Simulation summary

| formula | symmetry | system | method | remark | result |
|---|---|---|---|---|---|
| monoclinic NbTaHf₂C₄ | C2/m | neutral Hf vacancy defect (Vac_Hf) (site 1 of 3), 32-site supercell, all Δμ = 0 relative to the elemental phases | r²SCAN | - | energy of formation 6.52 eV |
| tetragonal AlNiAg | I4mm | Zn atom occupying a Ni lattice site (Zn_Ni), 1 of 9 replaced | r²SCAN | doubtful: it includes the strain energy of another functional's geometry | ΔE_sub 0.60 eV |